First-principles data

DFT (PBEsol) run on BiSbO3 in P21/c finished: formation energy = -1.3 eV/atom
r2SCAN meta-GGA run on rhodium trifluoride in R-3c finished: formation energy = -1.8 eV/atom; vs expt.: formation enthalpy -143.6 kcal/mol, or -1.557 eV/atom (298 K)